Simulation summary

We ran transition-state theory on rev-vdW-DF2//r2SCAN+rVV10 on the reaction O-H* + MoCl5 → O-MoCl4* + HCl at a full inhibitor layer of butyltrihydroxysilane (bound by Si(nBu)(OH)3 + H* → SiC4H11O2* + H2O; 2.8 per nm²), less one molecule per cell, on amorphous SiO2 with 4.1 OH per 100 Å² of surface (supercell area 1.45 nm², p_gas = 10 Pa) (remark: not checked against measurements; one patch of a glass that a learned potential made; the slab has a lower form; with estimated vibrations) and found that its decadic logarithm of the rate coefficient in s⁻¹ for reaction out of the adsorbed state at 400 °C is 3.5.